DFT results

Compound & Functional & Result \\
\hline
2D heterostructure magnesium bromide/In2Se3-oct & r2SCAN+rVV10 with HSE06 band edges & CBM of MgBr$_2$ relative to In$_2$Se$_3$-oct 3.25 eV \\
In$_{0.3125}$Al$_{0.6875}$P/AlAs$_{0.1875}$P$_{0.8125}$ heterostructure, strained to AlAs$_{0.1875}$P$_{0.8125}$ (001) & HSE06 + SOC & CBM of AlAs$_{0.1875}$P$_{0.8125}$ relative to In$_{0.3125}$Al$_{0.6875}$P -0.119 eV; VBM of In$_{0.3125}$Al$_{0.6875}$P relative to AlAs$_{0.1875}$P$_{0.8125}$ 0.170 eV; theoretical band gap of In$_{0.3125}$Al$_{0.6875}$P 2.09 eV; theoretical band gap of AlAs$_{0.1875}$P$_{0.8125}$ 2.15 eV \\